Computed values

## a-InGaZnO (In:Ga:Zn = 4:1:1), In atom (bonded to 6 O; to 5 O without the defect; 2.52 Å from the defect) at interstitial H (charge +1; as a hydroxyl; nearest metals In at 2.5 Å, In at 2.5 Å, In at 2.8 Å, In at 3.0 Å and In at 3.3 Å)
HSE06 on r2SCAN geometries results
remark: such values missed their lab check, which had only other elements; a learned potential made the glass
¹¹⁵In nuclear quadrupole coupling constant (C_Q): 284 MHz

## clean (10-10) facet of GaN, ordered monolayer of the carboxylic acid C12H24O3 (R-COOH → RCOO* + H*, R = 11-hydroxyundecyl, H* on a surface anion), molecular coverage 3.04 nm⁻², 1 per periodic cell
rev-vdW-DF2 results
remark: this kind of calculation missed its lab check; such tilts were far too large
chain tilt with respect to the substrate normal: 55 deg